Formula, Space group, Functional, Calculated band gap [eV]
BaN₂Ti, I4̄2d, an optimally tuned hybrid with spin-orbit coupling, 2.6
As₂Sn₂Sr, R3̄m, r²SCAN+rVV10, 0.0